B19 RhMo(100) surface, 11.0 Å thick by HSE03 => work function 4.6 eV